Task: estimate the DFT (r2SCAN) result for CaGe [Cmcm].
Answer: elastic shear modulus 38 GPa and E-modulus 91 GPa

Task: estimate the DFT (r2SCAN) result for FeRh4Al5 [P4/mmm].
Answer: elastic shear modulus 124 GPa and E-modulus 305 GPa

Task: estimate the DFT (r2SCAN) result for Pd5InSi [P4/mmm].
Answer: elastic shear modulus 58 GPa and E-modulus 157 GPa

Task: estimate the r²SCAN+U+rVV10 result for Cs2Mg(SO4)2·6H2O [P2_1/c].
Answer: elastic shear modulus 10 GPa and E-modulus 26 GPa